First-principles data

| Compound | Space group | experimental value | Method | Result |
|---|---|---|---|---|
| monoclinic zinc diarsenide | - | density = 5.08 g/cm³ | r2SCAN+rVV10 | ρ 5.19 g/cm^3; ΔE vs. competing phases -73 meV per atom; E_coh 2.80 eV/atom |
| Heusler MgNi₂In | - | - | revTPSS | ρ 7.55 g/cm^3; DOS(E_F) 0.58 per eV per atom |
| CuGa3As2Te2 | P-4m2 | - | r2SCAN | ρ 5.64 g/cm^3; ΔE vs. competing phases 16 meV per atom; E_coh 3.21 eV/atom |
| trigonal Fe₅Sn | P-3m1, trigonal | - | r2SCAN | ρ 8.38 g/cm^3; ΔE vs. competing phases 49 meV per atom; E_coh 4.38 eV/atom; DOS(E_F) 0.56 per eV per atom |
| orthorhombic AgTaWO₆ | Ima2, orthorhombic | - | r2SCAN+U | ρ 6.79 g/cm^3; ΔE vs. competing phases 37 meV per atom |
| Hf6Zr3N | Cmc21 | - | r2SCAN | ρ 10.84 g/cm^3; ΔE vs. competing phases 21 meV per atom; E_coh 6.42 eV/atom; DOS(E_F) 0.64 per eV per atom |
| orthorhombic barium cerate (BaCeO₃) | Pnma, orthorhombic | density = 6.355 g/cm³ (perovskite type, X-ray cell volume) | r2SCAN | ρ 6.30 g/cm^3; ΔE vs. competing phases -39 meV per atom; E_coh 6.33 eV/atom |
| hexagonal Ta₄AlC₃ | P6₃/mmc, hexagonal | density = 13.4 g/cm³ (β, theoretical density from lattice parameters) | r2SCAN | ρ 12.80 g/cm^3; ΔE vs. competing phases 4 meV per atom; E_coh 7.90 eV/atom; DOS(E_F) 0.35 per eV per atom |
| orthorhombic La₃GaO₆ | Cmc2₁, orthorhombic | - | r2SCAN | ρ 6.12 g/cm^3; ΔE vs. competing phases -6 meV per atom; E_coh 6.51 eV/atom |
| MnRh4 | I4/m | - | r2SCAN | ρ 11.29 g/cm^3; ΔE vs. competing phases 13 meV per atom; E_coh 5.17 eV/atom; DOS(E_F) 1.15 per eV per atom |
| orthorhombic CaIrIn | Pnma, orthorhombic | - | r2SCAN | ρ 8.82 g/cm^3; ΔE vs. competing phases 42 meV per atom; E_coh 4.39 eV/atom; DOS(E_F) 0.45 per eV per atom |
| cubic Hg₂Ir₂O₇ | Fd-3m, cubic | - | r2SCAN | ρ 11.21 g/cm^3; ΔE vs. competing phases -39 meV per atom; E_coh 3.87 eV/atom; DOS(E_F) 0.44 per eV per atom |